Calculated properties

ZrSiO4 in non-crystalline form, reaction Zr-O + NH3 → Zr-NH2 + H-O of one molecule with one Zr-O bond, at one 1.93 Å bond selected for low transition-state and product energies, attacked Zr coordinated by 7 O, leaving O by 2 Zr, Zr–O–Zr angle 116° | r2SCAN+rVV10 (remark: this method missed its lab check on reaction energies; a learned potential made the glass; other bonds change too; the search is unsure in glasses with a metal; the attacked bond doesn't fully break) | ΔG_r (T = 25 °C, p_i = 1 bar for every gas): -0.19 eV | ΔG_r (T = 400 °C, p_i = 1 bar for every gas): 0.47 eV | ΔG_r (T = 900 °C, p_i = 1 bar for every gas): 1.30 eV
aqueous oxidation of the Si-H bond of SiH-H on an edge of a ten-atom cage cut from silicon and capped with H, as on a (100) face (a cluster model of silicon) by peracetic acid with HF, 3 extra explicit H2O, preassociated etchant at 1 mol/L, concerted oxidation | r2SCAN-D4/SMD//B3LYP-D4 (remark: this method missed its lab check; another saddle is lower in this method) | largest free energy barrier at 25 °C measured from the reactants or any preceding minimum: 81.1 kJ mol⁻¹ | base-10 logarithm of the per-bond Eyring rate in s⁻¹ at 25 °C and a pre-associated etchant concentration of 1 mol L⁻¹: -1.4